Calculated properties

* Rh2Al5 (P63/mmc): mBEEF electronic DOS in a window of about ±0.4 eV centered on the Fermi energy 0.170 states/eV per atom
* VCo3 (Pm-3m): DFT (LDA) electronic DOS in a window of about ±0.4 eV centered on the Fermi energy 1.030 states/eV per atom
* rhombohedral cobalt metastannate (CoSnO3) (R-3): DFT (r2SCAN) highest spin moment of any atom 2.695 Bohr magnetons
* (110) tetragonal FePd2Zn surface (P4/mmm), 7.8 Å thick film: HSE12s total magnetic moment per atom 0.94 μB per atom
* YCuSb2 (P4/nmm), (100) surface, 8.5 Å film: DFT (PBEsol) electronic DOS in a window of about ±0.2 eV centered on the Fermi energy 0.464 states/eV per atom
* Ba2MgAsSb, (100) film, about 10 Å thick (on the ordered crystal's own axes): HSE12s ionization energy 3.75 eV
* (001) orthorhombic TiAu2Zn2 surface (Cmcm), 4.3 Å thick film: DFT (r2SCAN) electronic DOS in a window of about ±0.2 eV centered on the Fermi energy 0.605 states/eV per atom
* TiNiSi-type MnCoSi: PBEsol+DMFT largest long-lived d-shell local moment in the paramagnetic state 2.936 Bohr magnetons, largest instantaneous d-shell magnetic moment 3.228 Bohr magnetons
* trigonal Sc6PtSn2 (P31m), Sb_Sn center, substitution level 1/12: hybrid DFT (HSE06) electronic DOS in a window of about ±0.4 eV centered on the Fermi energy 0.790 states/eV per atom
* rhombohedral Nb2Zn3Ga (R-3m), Zr_Nb center, substitution level 1/8: rVV10 substitution energy E_sub -0.42 eV
* K2CuO2, (110)-cut slab, thickness: approx. 11 Å, indexing: ordered cell, substitution: Ni for outermost Cu: DFT (r2SCAN) total magnetic moment per atom 0.30 μB per atom
* (100) tetragonal FeRhNi2 surface (I4/mmm), 7.1 Å thick film: DFT (PBEsol) total magnetic moment per atom 1.28 μB per atom
* (100) tetragonal ordered Mg0.4Zn0.6S surface (I-4m2), 5.8 Å thick film: HISS ionization energy 6.90 eV
* tetragonal Y2Ni3ZnGa4 (P-4m2), neutral Zn_Ni center (4-fold site), pure-element reservoirs, 30-atom supercell: DFT (r2SCAN) E_f -0.11 eV
* FrCuCl3 (C2/c): PBEsol+SOC highest spin moment of any atom 0.497 Bohr magnetons, maximum absolute m_orb over all atomic sites 0.048 Bohr magnetons
* tetragonal YNbO4 (I41/a), In substituting for Y, 1 in 8: PET-OMAD-S+D3(BJ) (machine-learned potential) substitution energy E_sub 6.19 eV
* orthorhombic LaRuIn4 (Pmma): hybrid DFT (HSE06) electronic DOS in a window of about ±0.4 eV centered on the Fermi energy 0.355 states/eV per atom
* hexagonal UReB3 (P6_3/mmc), La_U center, substitution level 1/6: DFT (PBEsol) electronic DOS in a window of about ±0.4 eV centered on the Fermi energy 0.522 states/eV per atom
* tetragonal Ti3IrCo2 (P4/mmm), neutral V_Ti center (8-fold site), 24-atom host supercell: DFT (r2SCAN) (remark: doubtful: a label or description may not fit the structure that was computed) net spin magnetization integrated over the cell 7.638 Bohr magnetons
* (110) tetragonal Ga2GeBi surface (I-42d), 8.5 Å thick film: hybrid DFT (HSE06) workfunction 3.98 eV
* monoclinic TaSn2PtSe8 (Pm), neutral V_Se center (site 6 of 8), 36-atom host supercell: HISS electronic DOS in a window of about ±0.4 eV centered on the Fermi energy 0.153 states/eV per atom
* Sc3Pt2Al (Immm), (100) surface, 5.3 Å film: hybrid DFT (HSE06) electronic DOS in a window of about ±0.2 eV centered on the Fermi energy 0.437 states/eV per atom
* tetragonal WMoCuAl5 (P4/mmm), Hf_W center, substitution level 1/4: DFT (PBEsol) electronic DOS in a window of about ±0.4 eV centered on the Fermi energy 0.290 states/eV per atom
* (110) cubic PtPdCu2 surface (Fm-3m), 6.3 Å thick film: MGGAC workfunction 5.26 eV
* orthorhombic CaZrO3 (Pnma), P substituting for O (4-fold site), 1 in 24: DFT (PBEsol) length of lattice vector a 5.716 angstrom, length of lattice vector b 8.279 angstrom, c-axis length 5.592 angstrom, avg. dopant–NN distance (4 neighbors) 2.601 angstrom, ΔV_atom/V_atom 3.726 %
* orthorhombic lanthanum diselenide (LaSe2) (Pma2), Sb_Se center (site 4 of 4), substitution level 1/16: hybrid DFT (HSE06) (remark: doubtful) net spin magnetization integrated over the cell 0.000 Bohr magnetons, highest spin moment of any atom 0.000 Bohr magnetons
* (110) cubic TiW3 surface (Fm-3m), 8.9 Å thick film: DFT (r2SCAN) specific surface energy 3.04 J/m^2
* (11-20) trigonal UBi2O6 surface (P-3m1), 7.7 Å thick film: HISS ionization energy 6.43 eV
* monoclinic Co4Ni3Pt2Cu (Cm): DFT (PBEsol) electronic DOS in a window of about ±0.4 eV centered on the Fermi energy 1.117 states/eV per atom, spin polarisation near the Fermi level -61.31 %, highest spin moment of any atom 1.832 Bohr magnetons, mixing enthalpy with respect to Cm Co4Ni5Cu and Cm Co4Pt5Cu -21.03 meV/atom
* monoclinic calcium tellurate (CaTeO4) (P2/c), Sc_Ca center, substitution level 1/8: r2SCAN+D3(BJ)-ATM substitution energy E_sub -0.44 eV
* Mg2Hg2PbGe3As8 (C2): MS2 (remark: doubtful: it includes the strain energy of another functional's geometry) mixing enthalpy with respect to I-4 MgHgPb2As4 and I-4 MgHgGe2As4 10.03 meV/atom
* BaAuNiSn2, (100) film, about 9 Å thick (on the ordered crystal's own axes): hybrid DFT (HSE06) electronic DOS in a window of about ±0.2 eV centered on the Fermi energy 0.564 states/eV per atom